First-principles data

formula; space group; system; method; remark; result
YbRu₂Ge₂ (100); I4/mmm, tetragonal; film 4.2 angstroms in thickness; DFT (PBEsol); -; surface formation energy 1.88 J/m²
Hf₂TiSiGe; Cm, monoclinic; -; hybrid DFT (HSE06); -; calculated VBM–CBM gap 0.00 eV
Co4Cu5; I4/mmm; -; DFT (r2SCAN); -; heat of formation 0.13 eV atom⁻¹
PdNiSn₄; P2₁/c, monoclinic; -; DFT (r2SCAN); -; heat of formation -0.12 eV atom⁻¹
Ti₂Sn₃SSe₉; P1, triclinic; point defect V_Se⁰ (site 7 of 9), 30-atom host supercell, chemical potentials taken from the elemental phases; PET-MAD-S 1.6 (machine-learned potential); doubtful: it includes the strain energy of another functional's geometry; defect formation energy 1.22 eV
HfNb₂TiO₈ (100); Imm2, orthorhombic; film 10.1 angstroms in thickness; hybrid DFT (HSE06); -; density of states N(E) averaged over approximately E_F ± 0.2 eV 0.263 states/eV per atom
SrPb₃Ti₄O₁₂; Amm2, orthorhombic; point defect V_Pb⁰ (site 1 of 3), 40-atom host supercell, chemical potentials taken from the elemental phases; DFT (r2SCAN); -; defect formation energy 4.33 eV
L12 TiIr₃; Pm-3m, cubic; -; r2SCAN+rVV10; -; density of states N(E) averaged over approximately E_F ± 0.4 eV 0.698 states/eV per atom
SrLa₄Ag₅; P4/mmm, tetragonal; -; PET-MAD-S 1.6 (machine-learned potential); -; bulk modulus K 46 GPa
K4Ta3BiO12; Im-3m; Nb substituting for Ta, 1 in 6; DFT (r2SCAN); doubtful; substitutional energy 0.76 eV
Zr₂PtSi₂Ge; -; (100) slab, about 8 Å thick, orientation given in the ordered crystal's axes, with titanium in place of the outermost germanium; HSE12; doubtful: this k-mesh is coarse for a metal; WF 3.95 eV
Cd2SSe; Cm; neutral Cd vacancy (site 2 of 4), 32-atom cell, from the pure elements; DFT (PBEsol); -; defect formation energy 3.71 eV
MgPd7As2Te2; I4/mmm; S substituting for Te, 1 in 4; DFT (PBEsol); -; substitutional energy 0.68 eV
MgCd₂Te₃; P3m1, trigonal; point defect P_Te (site 5 of 6), 1 out of 18; hybrid DFT (HSE06); -; "calculated largest gap near E_F 1.862 eV; calculated energy separation between the highest filled and lowest empty states 0.000 eV"
CaAlSi; I4₁md, tetragonal; -; DFT (PBEsol); without LO-TO splitting; top zone-centre optical mode 437 1/cm
Li4AgCu; Amm2; -; DFT (r2SCAN); -; average volume per atom 15.2 Å^3/atom
Mg2AgInSe4; I-42m; -; DFT (r2SCAN); -; "unit-cell parameter a 6.076 angstrom; lattice constant c 11.77 angstrom"
CuMoO₄-III; P-1, triclinic; -; r2SCAN+rVV10; not the ground state; maximum local spin moment 0.687 Bohr magnetons
stannite Cu₂ZnSnSe₄; -; point defect Co_Cu, 1 out of 8; PBEsol+SOC; doubtful: the moment doesn't fit the electron count, so bands are partly filled on this k-mesh; calculated energy separation between the highest filled and lowest empty states 0.000 eV
TiAgCu₄; F-43m, cubic; point defect V_Cu⁰, 24-atom supercell; DFT (r2SCAN); -; density of states N(E) averaged over approximately E_F ± 0.4 eV 0.573 states/eV per atom
Ba₂IrPt₃Ge₄; P-4m2, tetragonal; point defect Ptᵢ⁰, 30-atom supercell; DFT (PBEsol); -; density of states N(E) averaged over approximately E_F ± 0.4 eV 0.489 states/eV per atom
Gd2Ti2O7; Fd-3m; Sr substituting for Gd, 1 in 8; SevenNet-l3i5 (machine-learned potential); -; substitutional energy 2.92 eV
Nb₂Mn₂Ni₂AlGa; P-4m2, tetragonal; -; hybrid DFT (HSE06); doubtful: it includes the strain energy of another functional's geometry; formation energy referenced to the F-43m phases of NbMnNiAl and NbMnNiGa -0.370 meV/atom
Ca₂PtNiN; P4/mmm, tetragonal; -; PBEsol+DMFT; -; "largest lasting magnetic moment of any d shell in the paramagnetic regime 0.170 Bohr magnetons; largest instantaneous d-shell moment m_inst 0.958 Bohr magnetons"